{"compound": "SrMgPdGe2", "space_group": "I-4m2", "method": "r²SCAN", "density of states within about 0.4 eV of the Fermi energy [states/eV per atom]": 0.347}
{"compound": "TaW2MoSe8", "space_group": "Cm", "system": "Te substituting for Se (TeSe) (site 8 of 8), Te doping level: 12.5%", "method": "optB88-vdW", "density of states within about 0.4 eV of the Fermi energy [states/eV per atom]": 0.276}
{"compound": "LiRuO3", "space_group": "R-3c", "system": "Ca substituting for Li (CaLi), 1 of 8 replaced", "method": "r²SCAN-L", "remark": "doubtful: a missing or small moment may come from starting with too little spin, or none", "density of states within about 0.4 eV of the Fermi energy [states/eV per atom]": 0.651}
{"compound": "AgSn2Sb", "space_group": "R-3m", "method": "BEEF-vdW", "density of states within about 0.4 eV of the Fermi energy [states/eV per atom]": 0.457}
{"compound": "MoRu10Co", "space_group": "R-3", "system": "Ir substituting for Co, 1 in 4", "method": "GGA-PBEsol", "density of states within about 0.4 eV of the Fermi energy [states/eV per atom]": 1.079}
{"compound": "RhCo5Al6", "space_group": "P4/mmm", "system": "Sn substituting for Al (SnAl) (site 1 of 3), 1 of 24 replaced", "method": "r²SCAN", "remark": "doubtful: the cells may be in different spin or electronic states, so their differences needn't come from the stated change", "density of states within about 0.4 eV of the Fermi energy [states/eV per atom]": 0.279}
{"compound": "Sc4CBiPb", "space_group": "Cmcm", "method": "r²SCAN", "density of states within about 0.4 eV of the Fermi energy [states/eV per atom]": 0.598, "ΔH_mix relative to Sc4CPb2 (I4/mmm) and Sc4CBi2 (I4/mmm) [meV atom⁻¹]": -6.379}
{"compound": "Co5B2Si", "space_group": "Fmmm", "system": "Ir substituting for Co (IrCo) (3-fold site), 1 of 20 replaced", "method": "GGA-PBEsol", "density of states within about 0.4 eV of the Fermi energy [states/eV per atom]": 0.962, "spin polarization near the Fermi level [%]": -24.49, "net spin magnetisation per cell [Bohr magnetons]": 7.345, "largest local magnetic moment (spin contribution) [Bohr magnetons]": 0.630}
{"compound": "Ti5In6", "space_group": "Immm", "system": "neutral vacant Ti site (VTi) (site 3 of 3), supercell of 33 atoms", "method": "r²SCAN+D3(BJ)-ATM", "density of states within about 0.4 eV of the Fermi energy [states/eV per atom]": 0.781}
{"compound": "barium ferroniobate", "space_group": "P4/mmm", "system": "Ti substituting for Nb (TiNb), 1 of 4 replaced", "method": "r²SCAN", "remark": "not the ground state", "density of states within about 0.4 eV of the Fermi energy [states/eV per atom]": 0.059, "spin polarization near the Fermi level [%]": 37.96, "net spin magnetisation per cell [Bohr magnetons]": 19, "largest local magnetic moment (spin contribution) [Bohr magnetons]": 3.894}
{"compound": "TaWMo2Co12", "space_group": "P-6m2", "system": "Nb substituting for Mo (NbMo), 1 of 6 replaced", "method": "r²SCAN", "density of states within about 0.4 eV of the Fermi energy [states/eV per atom]": 0.621, "spin polarization near the Fermi level [%]": -8.20, "net spin magnetisation per cell [Bohr magnetons]": 16.89, "largest local magnetic moment (spin contribution) [Bohr magnetons]": 0.744}
{"compound": "YPdAu4", "space_group": "R3m", "method": "LDA", "density of states within about 0.4 eV of the Fermi energy [states/eV per atom]": 0.429}